Relaxed structures from a DFT study of these cases:
- an O vacancy with added 2 Cl near the interface of amorphous SiO2 on amorphous InGaZnO4
- an O vacancy near the interface of amorphous SiO2 on amorphous InGaZnO4

They can include metastable forms and reference structures, such as a clean host or a free molecule. Learned potentials proposed many of the starting structures, and made any amorphous part.

A periodic cell (Cl2Ga20In20O149Si35Zn20), relaxed in r2SCAN:
246
Lattice="11 0 0 0 11 0 0 0 26.3236" pbc="T T T"
O 6.896 4.537 0.005
Si 9.319 10.05 0.116
O 7.627 9.955 0.18
O 4.715 10.266 0.211
O 9.775 0.527 0.401
O 6.746 1.89 0.377
O 1.56 7.471 0.545
Zn 8.873 2.128 0.646
O 4.654 3.759 0.595
Zn 0.508 5.758 0.622
Ga 6.304 0.166 0.717
O 2.182 2.52 0.773
O 2.044 10.431 0.81
In 5.446 5.785 0.966
O 9.61 5.992 1.045
O 6.757 7.402 1.185
O 10.005 9.035 1.209
Ga 0.891 8.746 1.929
Zn 3.026 3.911 2.029
In 8.739 7.519 2.024
In 1.882 1.021 2.207
O 9.126 3.211 2.197
O 1.117 4.774 2.267
Zn 4.588 9.472 2.54
O 6.11 10.86 2.483
O 4.357 5.431 2.719
O 2.608 8.49 2.848
Ga 10.723 3.662 2.939
O 6.072 2.928 3.083
O 0.74 10.336 3.132
O 10.889 7.521 3.159
O 3.511 10.976 3.28
O 0.57 2.108 3.445
Zn 7.939 2.512 3.519
O 3.258 2.604 3.506
Zn 3.653 7.05 3.675
Ga 5.629 4.546 3.814
O 8.182 8.534 3.766
In 5.07 1.294 3.907
Zn 7.438 10.311 3.853
Zn 0.768 5.968 4.002
O 5.124 8.296 4.021
O 7.087 5.655 4.082
O 8.676 0.777 4.173
Ga 2.248 9.887 4.164
O 10.335 4.591 4.545
In 10.72 0.611 4.677
Zn 6.761 7.467 4.774
In 9.945 8.23 4.931
O 2.479 6.178 4.956
Ga 2.642 2.265 5.21
O 6.137 10.986 5.184
O 1.892 0.604 5.426
O 7.374 2.974 5.422
O 4.868 4.585 5.495
In 8.278 4.926 5.715
O 2.842 9.033 5.674
O 0.02 9.781 5.727
Zn 4.97 9.508 5.762
O 4.361 1.94 5.995
O 0.277 6.987 6.131
O 8.663 6.999 6.107
In 7.998 1.155 6.319
O 10.218 1.873 6.321
O 1.961 3.612 6.33
Zn 10.937 3.701 6.251
Ga 3.255 5.005 6.268
Ga 1.976 7.575 6.466
O 6.157 8.168 6.622
Ga 5.666 3.303 6.687
O 8.452 10.182 6.714
In 2.109 10.506 7.25
O 9.653 4.726 7.398
O 3.2 6.464 7.425
O 6.92 4.422 7.464
Zn 10.23 9.846 7.546
Ga 10.059 6.68 7.559
O 4.267 10.149 7.617
O 6.274 1.599 7.677
Ga 7.641 8.823 7.657
Ga 4.571 0.953 7.763
Zn 4.985 7.185 7.82
O 4.143 3.933 7.979
O 1.659 8.606 8.117
O 2.827 1.317 8.312
Zn 10.563 1.675 8.305
O 9.397 8.303 8.376
O 8.627 1.865 8.522
Ga 2.523 3.114 8.53
O 0.459 10.991 8.461
Ga 8.06 3.66 8.673
Cl 7.134 6.788 8.799
O 0.686 3.239 8.871
O 0.373 6.197 8.858
O 6.989 9.812 9.209
Ga 6.935 1.092 9.5
In 2.213 7.085 9.48
Ga 10.771 4.664 9.644
O 4.349 7.697 9.571
O 5.036 0.71 9.836
In 4.782 9.648 9.801
Zn 5.036 4.041 9.891
O 6.744 3.015 9.977
O 8.919 4.7 9.98
Zn 0.94 9.742 10.026
O 3.262 3.129 10.349
O 3.16 5.762 10.753
Ga 7.796 5.938 10.835
In 8.436 9.429 10.752
O 2.83 10.122 10.765
O 10.268 10.379 10.756
In 3.1 1.152 10.928
O 5.965 5.521 10.902
O 7.697 0.583 11.149
O 1.277 8.1 11.167
O 0.448 4.95 11.354
O 9.692 2.531 11.49
Ga 4.614 6.603 11.491
O 8.879 7.285 11.488
Zn 2.299 4.263 11.588
Ga 10.484 0.898 11.79
O 1.216 1.568 11.922
In 7.66 2.592 11.888
O 4.664 8.384 12.117
In 0.119 6.853 12.368
O 5.673 2.559 12.602
O 7.414 9.28 12.613
Zn 10.602 3.793 12.68
In 2.624 8.946 12.763
O 3.551 1.012 13.016
Cl 7.71 4.885 12.992
Zn 7.836 0.12 13.3
O 4.38 5.638 13.266
O 9.83 10.977 13.332
O 2.274 4.13 13.539
O 2.048 6.878 13.502
Zn 8.407 7.82 13.461
O 5.888 0.022 13.631
Si 5.026 1.399 13.601
O 10.274 8.347 13.625
Ga 5.699 9.091 13.553
O 10.324 5.467 13.749
O 1.26 10.148 13.797
In 1.809 1.856 13.984
O 8.138 1.982 14.027
Si 2.898 5.591 14.013
O 10.785 2.532 14.136
Si 10.71 9.834 14.118
In 5.493 4.077 14.267
O 6.664 7.717 14.473
O 4.026 9.174 14.551
O 4.851 2.252 14.948
Si 9.392 2.425 14.978
Si 9.763 5.369 15.266
O 9.09 3.925 15.543
O 8.632 6.532 15.515
O 3.252 5.582 15.599
O 6.273 5.27 15.652
Si 6.992 6.677 15.705
O 10.229 9.937 15.671
O 2.039 1.973 15.958
Si 4.012 9.652 16.12
O 9.645 1.45 16.238
O 0.03 5.582 16.228
O 5.337 10.55 16.323
O 2.697 10.484 16.528
O 7.837 10.656 16.643
Si 9.433 10.912 16.686
Si 2.428 0.982 17.138
O 4.372 3.733 17.076
Si 3.511 5.085 17.126
O 6.614 7.37 17.114
O 4.168 8.413 17.133
Si 6.448 0.146 17.316
O 6.278 1.758 17.414
Si 0.526 5.427 17.74
O 2.048 4.875 17.797
Si 5.214 7.473 17.93
O 3.746 1.403 18.003
Si 4.928 2.499 17.95
O 4.398 6.087 18.043
O 1.245 0.945 18.232
O 9.968 10.66 18.184
O 0.481 6.923 18.366
O 10.534 4.449 18.561
O 6.322 10.558 18.824
Si 10.918 0.636 19.061
O 10.039 1.966 19.352
O 5.309 3.067 19.424
O 5.672 8.065 19.376
O 2.522 8.029 19.681
Si 10.319 3.473 19.829
Si 1.069 7.314 19.805
Si 5.768 9.585 19.975
O 4.237 9.911 20.408
O 3.109 4.011 20.491
O 0.328 10.956 20.458
O 0.085 8.336 20.578
O 0.653 3.425 20.736
Si 4.691 3.819 20.695
O 1.245 5.96 20.656
O 9.094 4.019 20.755
O 5.289 5.316 20.896
Si 3.262 8.743 20.941
Si 1.742 4.516 21.157
O 6.628 9.736 21.329
Si 0.564 9.669 21.382
O 4.025 7.585 21.792
O 2.113 9.463 21.819
O 4.963 2.954 22.031
Si 5.019 6.351 22.109
Si 8.815 3.892 22.34
O 6.473 6.928 22.471
O 7.539 2.949 22.601
O 10.749 9.851 22.74
O 1.911 4.665 22.752
O 8.893 7.99 22.857
Si 6.67 10.312 22.861
O 6.011 0.787 22.962
Si 6.083 2.388 23.041
O 8.53 5.35 23.047
O 10.166 3.373 23.057
Si 7.859 6.824 23.25
O 8.251 10.536 23.183
O 4.387 5.494 23.358
Si 9.387 9.43 23.448
Si 2.933 5.023 23.938
O 5.996 9.324 23.928
O 5.735 2.896 24.539
Si 10.592 3.408 24.626
O 2.986 3.668 24.833
O 2.41 6.323 24.766
O 0.759 2.315 24.872
O 7.609 6.882 24.86
O 9.685 9.342 25.026
O 2.86 9.062 25.114
O 3.028 0.907 25.18
O 10.944 4.9 25.208
O 9.158 3.155 25.377
Si 2.268 2.348 25.479
In 8.741 5.247 25.7
In 6.248 8.393 25.704
Si 2.777 7.556 25.757
Si 3.142 10.451 25.945
Si 5.951 3.212 26.109
O 4.332 7.277 26.266

A periodic cell (Cl2Ga20In20O149Si35Zn20, charge +1, net moment 1 μB), relaxed in r2SCAN:
246
Lattice="11 0 0 0 11 0 0 0 26.3236" pbc="T T T"
Si 9.322 10.053 0.112
O 4.771 10.282 0.08
O 7.633 9.959 0.231
O 9.797 0.535 0.336
O 6.762 1.883 0.412
O 1.595 7.488 0.519
Zn 8.885 2.125 0.597
O 4.671 3.731 0.57
Zn 0.49 5.808 0.569
Ga 6.294 0.158 0.736
O 2.188 2.506 0.743
O 2.115 10.422 0.815
In 5.445 5.784 0.893
O 9.588 6.037 0.995
O 6.697 7.44 1.15
O 10.039 9.063 1.205
In 8.676 7.575 1.92
Ga 0.967 8.769 1.889
Zn 3.046 3.906 1.96
In 1.923 1.02 2.203
O 9.122 3.234 2.154
O 1.121 4.762 2.177
O 6.068 10.84 2.507
O 4.352 5.452 2.656
Zn 4.63 9.441 2.699
Ga 10.751 3.643 2.849
O 2.744 8.511 2.842
O 0.012 7.513 3.081
O 0.772 10.304 3.142
O 6.064 2.917 3.152
O 3.529 10.991 3.345
O 0.533 2.076 3.38
O 3.206 2.605 3.446
Zn 7.916 2.54 3.453
Zn 3.731 7.046 3.716
O 8.216 8.619 3.661
Ga 5.63 4.593 3.755
Zn 7.447 10.356 3.849
O 7.096 5.709 3.858
Zn 0.87 5.948 3.863
In 5.062 1.29 3.979
O 8.618 0.881 4.212
O 5.183 8.293 4.247
Ga 2.27 9.889 4.173
O 10.424 4.576 4.478
In 10.689 0.657 4.684
Zn 6.89 7.492 4.833
In 10.01 8.212 4.78
O 2.473 6.203 4.913
Ga 2.586 2.287 5.157
O 6.215 0.005 5.266
In 8.477 5.023 5.332
O 1.804 0.639 5.433
O 4.864 4.72 5.432
O 7.364 3.237 5.545
O 2.732 9.075 5.722
O 10.721 9.85 5.73
O 8.627 7.026 5.838
O 4.31 2.02 5.902
Zn 5.077 9.43 5.941
O 0.24 7.018 6.11
In 7.941 1.294 6.32
O 10.119 1.928 6.322
O 1.915 3.646 6.295
Zn 10.899 3.711 6.307
Ga 3.235 5.072 6.254
Ga 1.939 7.586 6.477
Ga 5.729 3.599 6.676
O 6.298 8.091 6.884
O 9.496 4.836 7.266
O 8.318 10.542 7.345
In 2.083 10.563 7.282
O 3.086 6.476 7.425
Ga 10.093 6.655 7.54
O 4.304 10.323 7.528
Ga 4.552 1.148 7.635
O 6.223 1.959 7.6
Zn 10.15 9.82 7.584
O 6.65 4.954 7.681
O 4.069 3.986 7.851
Ga 7.603 8.938 7.873
O 1.543 8.678 8.136
O 2.775 1.405 8.235
Zn 5.733 6.718 8.165
Zn 10.38 1.705 8.338
O 9.266 8.144 8.303
O 0.356 0.062 8.418
Ga 2.403 3.193 8.355
O 8.53 2.309 8.553
Ga 8.061 4.121 8.601
O 0.578 3.302 8.765
O 0.462 6.217 8.838
O 4.421 7.894 9.283
In 2.358 7.133 9.374
Ga 6.857 1.655 9.452
O 5.054 0.954 9.634
O 6.942 9.369 9.552
Zn 4.89 4.214 9.72
In 4.85 9.87 9.684
Ga 10.928 4.724 9.752
O 9.085 5.029 9.875
Zn 0.866 9.739 9.946
O 6.654 3.446 10.077
O 6.531 6.512 10.116
O 3.112 3.254 10.206
O 3.726 5.773 10.448
O 2.751 10.275 10.401
In 2.993 1.287 10.706
O 10.338 10.552 10.843
Ga 8.159 6.269 10.861
Ga 4.98 7.13 10.939
O 7.57 0.83 10.965
In 8.405 9.827 10.952
O 1.537 8.136 11.204
O 0.709 5.02 11.404
Zn 2.607 4.586 11.517
O 9.762 2.647 11.61
O 9.183 7.559 11.611
O 4.849 8.894 11.812
Ga 10.584 1.026 11.978
In 7.699 2.645 12.031
O 1.352 1.617 12.111
In 0.249 6.981 12.431
O 3.843 0.506 12.487
In 2.812 9.462 12.508
Cl 7.637 5.032 12.706
Zn 10.868 3.813 12.828
O 7.551 9.459 12.822
O 5.725 2.523 12.9
Cl 4.976 6.465 13.091
O 3.634 4.568 13.23
O 9.835 10.942 13.394
Si 4.919 1.2 13.463
Ga 5.768 9.152 13.521
O 1.945 6.652 13.639
Zn 8.575 7.961 13.594
O 10.256 5.519 13.68
O 10.468 8.397 13.839
O 1.362 10.338 13.823
O 5.939 0.043 13.93
Zn 7.896 0.119 13.907
O 1.579 3.955 14.101
In 1.801 1.752 14.235
O 8.087 2.032 14.171
O 10.699 2.312 14.161
Si 2.468 5.294 14.237
Si 10.837 9.924 14.212
O 4.035 9.178 14.436
O 4.037 1.948 14.635
In 5.145 3.775 14.614
O 6.775 7.844 14.576
Si 9.385 2.448 15.077
Si 9.803 5.405 15.219
O 6.325 5.173 15.381
O 8.654 6.528 15.509
O 9.152 3.972 15.551
O 3.331 5.432 15.619
Si 7.007 6.596 15.629
O 10.413 10.116 15.775
Si 4.006 9.462 16.056
O 1.691 1.691 16.243
O 0.095 5.601 16.172
O 9.541 1.543 16.406
O 5.348 10.284 16.405
O 7.867 10.633 16.461
O 2.733 10.29 16.584
Si 9.453 10.972 16.748
O 4.391 3.577 16.944
O 4.154 8.104 16.916
O 6.605 7.093 17.11
Si 6.478 0.019 17.244
Si 3.501 4.95 17.165
Si 2.343 0.711 17.303
O 6.181 1.63 17.254
Si 0.535 5.393 17.702
O 2.028 4.724 17.772
Si 4.886 2.352 17.937
Si 5.198 7.313 17.872
O 3.69 1.294 18.04
O 4.4 5.909 18.093
O 0.589 6.89 18.313
O 9.823 10.653 18.275
O 1.307 0.473 18.522
O 10.495 4.469 18.518
O 6.501 10.518 18.779
Si 10.851 0.519 19.198
O 5.655 8.047 19.247
O 10.135 1.963 19.299
O 5.305 3.015 19.347
O 2.606 8.085 19.572
Si 1.192 7.306 19.74
Si 10.321 3.477 19.788
Si 5.857 9.541 19.895
O 4.341 9.94 20.32
O 3.121 3.846 20.484
O 0.187 8.278 20.547
O 1.464 5.957 20.568
O 0.644 3.475 20.694
Si 4.713 3.752 20.663
O 9.082 3.981 20.718
O 0.017 10.897 20.668
O 5.233 5.281 20.828
Si 3.329 8.797 20.847
Si 1.794 4.488 21.121
O 6.718 9.648 21.246
Si 0.579 9.593 21.426
O 4.057 7.614 21.706
O 2.179 9.556 21.688
O 5.052 2.906 21.986
Si 5.002 6.34 22.037
Si 8.838 3.866 22.315
O 6.475 6.869 22.38
O 7.601 2.887 22.6
O 1.911 4.649 22.716
O 8.89 7.918 22.839
Si 6.796 10.261 22.766
O 6.106 0.722 22.881
O 10.904 9.573 22.872
Si 6.147 2.32 23.016
O 10.206 3.383 23.018
O 8.51 5.307 23.033
O 8.39 10.49 23.039
Si 7.825 6.781 23.22
O 4.366 5.503 23.295
Si 9.434 9.33 23.445
O 6.145 9.27 23.839
Si 2.925 5.029 23.903
O 5.766 2.803 24.52
Si 10.607 3.419 24.592
O 2.389 6.336 24.714
O 0.771 2.328 24.841
O 2.997 3.683 24.812
O 7.546 6.842 24.825
O 9.599 9.278 25.039
O 3.025 0.911 25.144
O 2.866 9.076 25.072
O 10.941 4.915 25.176
O 9.169 3.158 25.336
Si 2.277 2.353 25.449
In 8.736 5.245 25.653
Si 2.787 7.564 25.701
In 6.232 8.427 25.662
Si 3.175 10.458 25.905
Si 5.967 3.179 26.084
O 4.342 7.264 26.173
O 6.898 4.516 26.287

A periodic cell (Cl2Ga20In20O149Si35Zn20, charge +1, net moment 1 μB), relaxed in r2SCAN:
246
Lattice="11 0 0 0 11 0 0 0 26.3236" pbc="T T T"
Si 9.332 10.05 0.119
O 7.638 9.957 0.188
O 4.721 10.254 0.189
O 9.802 0.52 0.431
O 6.761 1.883 0.383
O 1.568 7.452 0.524
Zn 8.875 2.117 0.594
O 4.676 3.733 0.609
Zn 0.497 5.752 0.589
Ga 6.305 0.158 0.706
O 2.191 2.49 0.76
O 2.043 10.397 0.794
In 5.453 5.782 0.943
O 9.593 5.975 1.021
O 6.725 7.427 1.172
O 10.02 9.024 1.201
Ga 0.919 8.726 1.89
Zn 3.046 3.877 1.997
In 8.713 7.523 1.961
In 1.876 0.982 2.18
O 9.142 3.158 2.187
O 1.121 4.733 2.222
Zn 4.609 9.44 2.535
O 6.102 10.852 2.477
O 4.363 5.411 2.7
O 2.676 8.477 2.802
Ga 10.753 3.606 2.891
O 6.111 2.881 3.133
O 10.942 7.489 3.108
O 0.752 10.278 3.149
O 3.515 10.965 3.268
O 0.591 2.063 3.443
Zn 7.96 2.417 3.473
O 3.274 2.597 3.508
Zn 3.706 7.044 3.664
O 8.203 8.534 3.722
Ga 5.616 4.519 3.798
Zn 7.424 10.279 3.823
In 5.058 1.261 3.924
Zn 0.808 5.931 3.915
O 7.065 5.639 3.998
O 5.159 8.299 4.071
Ga 2.286 9.846 4.132
O 8.672 0.741 4.212
O 10.386 4.528 4.512
In 10.733 0.573 4.689
Zn 6.822 7.449 4.809
O 2.481 6.172 4.894
In 9.985 8.182 4.856
Ga 2.608 2.226 5.189
O 6.176 10.979 5.195
O 1.863 0.563 5.433
O 7.431 2.956 5.398
O 4.834 4.535 5.475
In 8.412 4.902 5.471
O 2.789 9.009 5.664
Zn 5.002 9.5 5.791
O 10.84 9.775 5.79
O 8.662 6.933 5.945
O 4.308 1.878 5.998
O 0.273 6.927 6.081
Ga 3.213 5.022 6.193
In 7.997 1.127 6.345
O 10.231 1.832 6.333
O 1.971 3.593 6.33
Zn 10.957 3.642 6.269
Ga 1.945 7.554 6.463
Ga 5.49 3.261 6.732
O 6.177 8.165 6.667
O 7.019 4.249 7.186
O 8.312 10.295 7.181
O 9.613 4.692 7.33
In 2.065 10.469 7.264
O 3.19 6.443 7.386
Ga 10.057 6.598 7.495
O 6.214 1.625 7.643
Zn 10.154 9.763 7.642
O 4.236 10.091 7.615
Ga 4.536 0.878 7.81
Zn 4.932 7.237 7.836
Ga 7.577 8.728 7.82
O 4.166 3.921 8.011
O 1.605 8.566 8.091
O 2.787 1.296 8.321
Zn 10.541 1.625 8.329
O 9.326 8.119 8.313
O 8.617 1.962 8.485
Ga 2.52 3.103 8.523
O 0.419 10.932 8.51
Ga 8.177 3.768 8.597
Cl 7.036 6.348 8.556
O 0.418 6.13 8.781
O 0.676 3.216 8.866
Ga 6.888 1.342 9.43
In 2.191 7.072 9.475
O 6.87 9.239 9.493
O 4.28 7.692 9.582
Ga 10.829 4.663 9.678
O 5.028 0.709 9.777
O 6.767 3.179 9.933
In 4.797 9.623 9.926
Zn 5.003 4.116 9.974
O 8.983 4.771 9.961
Zn 0.889 9.748 10.091
O 3.244 3.138 10.35
O 3.169 5.751 10.761
Ga 7.78 5.977 10.797
O 2.812 10.135 10.797
In 3.056 1.165 10.922
O 10.231 10.388 10.856
O 7.583 0.59 10.955
O 5.963 5.611 10.954
In 8.337 9.546 10.96
O 1.271 8.097 11.161
O 0.457 4.969 11.387
O 9.647 2.504 11.521
Ga 4.593 6.67 11.492
O 8.767 7.343 11.526
Zn 2.303 4.271 11.619
Ga 10.49 0.905 11.881
In 7.634 2.477 11.924
O 1.201 1.621 11.952
O 4.705 8.472 12.097
In 0.137 6.884 12.408
O 5.65 2.571 12.56
Zn 10.527 3.825 12.669
In 2.632 8.987 12.782
Cl 7.748 4.815 12.949
O 7.503 9.415 12.903
O 3.52 1.035 13.005
O 4.384 5.696 13.268
O 9.827 0.021 13.436
O 2.063 6.918 13.512
Zn 8.4 7.777 13.525
Si 4.985 1.443 13.589
O 2.295 4.169 13.565
O 10.275 8.369 13.646
Ga 5.706 9.126 13.599
O 5.859 0.085 13.672
O 10.321 5.5 13.757
O 1.261 10.161 13.801
Zn 7.843 0.116 13.876
In 1.826 1.954 14.013
Si 2.915 5.634 14.033
O 8.133 2.027 14.135
O 10.783 2.598 14.144
In 5.515 4.128 14.219
Si 10.723 9.845 14.158
O 6.565 7.636 14.434
O 4.021 9.181 14.554
O 4.794 2.335 14.906
Si 9.427 2.489 15.038
Si 9.768 5.429 15.277
O 8.606 6.581 15.458
O 9.124 3.984 15.603
O 3.272 5.623 15.613
O 6.309 5.218 15.678
Si 6.956 6.659 15.69
O 10.265 9.945 15.724
O 2 1.981 15.994
Si 4.003 9.654 16.129
O 0.023 5.699 16.235
O 9.716 1.488 16.269
O 5.345 10.535 16.312
O 2.695 10.494 16.523
O 7.845 10.747 16.493
Si 9.458 10.951 16.699
O 4.336 3.735 17.095
Si 3.505 5.101 17.14
O 6.6 7.377 17.088
O 4.161 8.418 17.142
Si 2.406 0.977 17.159
Si 6.46 0.162 17.279
O 6.25 1.764 17.39
Si 0.521 5.495 17.745
O 2.031 4.911 17.788
Si 5.215 7.478 17.932
O 3.728 1.401 18.018
Si 4.907 2.503 17.959
O 4.404 6.092 18.055
O 1.217 0.886 18.246
O 9.883 10.7 18.226
O 0.507 6.981 18.39
O 10.513 4.516 18.545
O 6.424 10.535 18.771
Si 10.878 0.661 19.087
O 10.034 2.022 19.326
O 5.324 3.066 19.424
O 5.707 8.071 19.364
O 2.566 8.078 19.677
Si 10.309 3.528 19.807
Si 1.12 7.357 19.821
Si 5.835 9.595 19.946
O 4.308 9.951 20.373
O 0.259 0 20.499
O 3.113 3.993 20.463
O 0.14 8.371 20.605
O 0.646 3.474 20.703
Si 4.696 3.831 20.686
O 9.089 4.068 20.745
O 1.314 5.997 20.661
O 5.266 5.341 20.877
Si 3.312 8.807 20.926
Si 1.762 4.53 21.137
O 6.696 9.747 21.297
Si 0.597 9.715 21.399
O 4.056 7.642 21.793
O 2.168 9.567 21.78
O 4.971 2.982 22.032
Si 5.023 6.38 22.094
Si 8.825 3.917 22.33
O 6.491 6.927 22.45
O 7.546 2.982 22.596
O 1.93 4.637 22.737
O 10.812 9.841 22.783
Si 6.721 10.331 22.828
O 6.047 0.799 22.914
O 8.91 8.007 22.852
Si 6.097 2.398 23.023
O 10.179 3.38 23.03
O 8.553 5.367 23.07
Si 7.871 6.846 23.241
O 8.3 10.56 23.16
O 4.391 5.519 23.344
Si 9.421 9.441 23.446
Si 2.946 5.014 23.92
O 6.042 9.347 23.897
O 5.744 2.87 24.536
Si 10.605 3.405 24.597
O 2.4 6.307 24.746
O 3.005 3.664 24.832
O 0.77 2.315 24.853
O 7.608 6.901 24.852
O 9.688 9.349 25.028
O 2.866 9.047 25.092
O 3.028 0.89 25.168
O 10.946 4.897 25.185
O 9.166 3.149 25.345
Si 2.279 2.338 25.46
In 8.743 5.245 25.648
Si 2.781 7.537 25.729
In 6.24 8.405 25.672
Si 3.145 10.433 25.924
Si 5.965 3.2 26.099
O 4.336 7.259 26.232
O 6.903 4.533 26.308

A periodic cell (Cl2Ga20In20O149Si35Zn20, charge +2), relaxed in r2SCAN:
246
Lattice="11 0 0 0 11 0 0 0 26.3236" pbc="T T T"
O 6.894 4.541 -0.001
Si 9.332 10.085 0.129
O 4.743 10.268 0.103
O 7.639 9.978 0.199
O 6.741 1.89 0.424
O 9.8 0.546 0.484
O 1.567 7.464 0.511
Zn 8.854 2.135 0.59
O 4.662 3.748 0.594
Zn 0.478 5.778 0.567
Ga 6.281 0.156 0.724
O 2.162 2.49 0.732
O 2.077 10.399 0.805
In 5.426 5.8 0.929
O 9.576 6 1.01
O 6.669 7.466 1.16
O 10.017 9.031 1.185
In 8.659 7.556 1.898
Ga 0.923 8.732 1.868
Zn 3.015 3.878 1.952
In 1.871 0.996 2.176
O 9.075 3.225 2.167
O 1.089 4.734 2.188
O 6.037 10.813 2.49
Zn 4.59 9.403 2.632
O 4.298 5.426 2.669
Ga 10.712 3.619 2.843
O 2.699 8.468 2.816
O 10.968 7.487 3.076
O 0.716 10.257 3.142
O 6.016 2.865 3.165
O 3.487 10.949 3.31
O 0.498 2.049 3.377
Zn 7.863 2.474 3.418
O 3.168 2.559 3.434
Zn 3.67 7.012 3.717
O 8.169 8.558 3.664
Ga 5.546 4.529 3.764
Zn 7.393 10.293 3.818
O 7.004 5.657 3.88
Zn 0.817 5.922 3.863
In 5.01 1.236 3.974
Ga 2.241 9.844 4.129
O 8.553 0.828 4.198
O 5.128 8.263 4.208
O 10.367 4.544 4.475
In 10.631 0.606 4.636
Zn 6.831 7.44 4.815
In 9.974 8.195 4.769
O 2.417 6.16 4.934
Ga 2.51 2.223 5.126
In 8.405 4.949 5.295
O 6.171 10.938 5.256
O 1.731 0.57 5.405
O 4.76 4.606 5.432
O 7.285 3.172 5.591
O 2.653 9.032 5.691
O 8.609 6.958 5.836
O 10.521 9.859 5.784
O 4.217 1.915 5.906
Zn 5.019 9.377 5.899
O 0.214 7.02 6.089
Ga 3.135 4.961 6.247
In 7.882 1.205 6.298
O 10.072 1.851 6.292
O 1.829 3.567 6.261
Zn 10.83 3.645 6.273
Ga 1.932 7.524 6.466
Ga 5.624 3.499 6.683
O 6.183 7.977 6.848
O 9.407 4.766 7.24
In 1.96 10.492 7.237
O 3.176 6.431 7.391
Ga 9.975 6.623 7.435
O 4.23 10.173 7.534
O 8.086 10.515 7.54
Ga 4.464 0.998 7.619
O 6.112 1.831 7.574
Zn 9.966 9.827 7.64
O 6.477 4.909 7.686
O 3.951 3.905 7.882
Ga 7.468 8.791 7.887
Zn 5.285 6.609 7.966
O 1.578 8.606 8.147
O 2.716 1.26 8.264
Zn 10.339 1.649 8.287
O 9.173 8.091 8.285
O 8.473 2.236 8.448
Ga 2.356 3.05 8.444
Ga 7.935 4.042 8.502
O 0.279 10.969 8.468
O 0.375 6.13 8.701
O 0.521 3.223 8.765
Ga 6.838 1.425 9.31
In 2.241 6.979 9.362
O 4.333 7.675 9.408
Ga 10.773 4.684 9.628
O 6.817 9.021 9.617
O 5.034 0.729 9.662
In 4.755 9.652 9.667
Zn 4.843 4.165 9.775
O 8.922 4.921 9.833
O 6.602 3.261 9.931
Zn 0.908 9.649 9.96
O 3.098 3.09 10.256
O 3.442 5.618 10.528
O 6.25 6.051 10.469
O 2.819 10.126 10.707
O 7.679 0.653 10.785
In 3.091 1.145 10.847
Ga 7.985 6.089 10.907
In 8.357 9.593 10.88
O 10.306 10.3 10.893
Ga 4.748 6.847 11.131
O 1.402 8.017 11.094
O 0.488 4.987 11.303
O 9.703 2.527 11.585
Zn 2.376 4.323 11.564
O 9.053 7.398 11.561
In 7.667 2.6 11.671
Ga 10.503 0.886 11.793
O 1.22 1.554 11.943
O 4.734 8.512 12.007
In 0.185 6.911 12.361
O 5.784 2.275 12.469
Zn 10.75 3.816 12.708
In 2.692 9.026 12.702
Cl 4.964 4.229 12.806
Cl 7.9 4.804 12.832
O 7.593 9.381 12.826
O 3.575 0.916 12.956
O 4.349 5.891 13.068
O 9.836 0.081 13.442
Si 5.046 1.283 13.536
O 2.178 4.38 13.483
Zn 8.534 7.826 13.524
Ga 5.776 9.039 13.499
O 2.1 7.081 13.553
O 10.401 8.413 13.688
O 5.952 10.952 13.657
Zn 7.885 0.142 13.76
O 10.427 5.51 13.753
O 1.298 10.284 13.807
In 1.769 1.534 13.994
Si 2.904 5.736 13.993
O 10.832 2.556 14.187
Si 10.754 9.905 14.169
O 6.648 7.561 14.333
O 8.089 2.061 14.473
O 4.097 9.186 14.508
O 4.917 2.043 14.928
Si 9.554 2.5 15.154
Si 9.878 5.459 15.262
In 6.474 3.203 15.409
O 8.694 6.587 15.425
O 3.39 5.68 15.539
O 9.191 4.017 15.644
O 6.425 5.154 15.604
Si 7.038 6.614 15.606
O 10.317 10.016 15.737
O 2.084 1.939 15.924
Si 4.076 9.637 16.082
O 0.124 5.689 16.227
O 5.414 10.523 16.341
O 9.841 1.528 16.402
O 2.768 10.48 16.491
O 7.916 10.817 16.57
Si 9.532 10.977 16.769
O 4.476 3.731 17.02
Si 3.611 5.125 17.045
O 6.649 7.362 16.979
Si 2.446 0.953 17.123
O 4.206 8.39 17.081
Si 6.506 0.181 17.293
O 6.283 1.852 17.316
O 2.153 4.888 17.713
Si 0.635 5.471 17.732
Si 5.292 7.487 17.864
O 3.757 1.402 18.009
Si 4.892 2.519 18.009
O 4.521 6.074 17.996
O 1.26 0.881 18.205
O 9.957 10.667 18.28
O 0.603 6.957 18.366
O 10.634 4.477 18.525
O 6.415 10.69 18.817
Si 10.956 0.658 19.112
O 10.095 2.01 19.335
O 5.809 8.14 19.259
O 5.348 3.066 19.443
O 2.628 8.056 19.674
Si 10.373 3.522 19.81
Si 1.173 7.354 19.811
Si 5.872 9.632 19.932
O 3.145 4.013 20.439
O 4.341 9.938 20.357
O 0.382 0.019 20.514
O 0.193 8.389 20.567
O 0.696 3.455 20.719
Si 4.715 3.84 20.718
O 9.137 4.081 20.712
O 1.329 5.991 20.651
O 5.313 5.334 20.894
Si 3.36 8.79 20.928
Si 1.795 4.534 21.14
O 6.743 9.758 21.27
Si 0.658 9.708 21.404
O 4.114 7.632 21.782
O 2.222 9.532 21.796
O 4.961 2.975 22.049
Si 5.07 6.375 22.116
Si 8.842 3.947 22.302
O 6.531 6.938 22.449
O 7.539 3.036 22.548
O 1.971 4.645 22.728
O 10.858 9.836 22.774
Si 6.774 10.35 22.802
O 6.091 0.814 22.88
O 8.942 8.034 22.866
Si 6.121 2.41 23.023
O 10.178 3.385 23.01
O 8.589 5.395 23.043
O 8.352 10.597 23.111
Si 7.907 6.869 23.251
O 4.422 5.522 23.361
Si 9.457 9.474 23.441
Si 2.968 5.019 23.927
O 6.104 9.353 23.859
O 5.781 2.862 24.541
Si 10.592 3.407 24.581
O 2.396 6.311 24.732
O 0.762 2.32 24.818
O 3.011 3.661 24.823
O 7.625 6.913 24.857
O 9.705 9.423 25.024
O 3.009 0.892 25.144
O 2.848 9.059 25.072
O 10.928 4.897 25.177
O 9.151 3.142 25.323
Si 2.265 2.338 25.437
In 8.732 5.238 25.649
Si 2.774 7.55 25.708
In 6.218 8.437 25.652
Si 3.15 10.441 25.904
Si 5.961 3.205 26.11
O 4.33 7.271 26.194
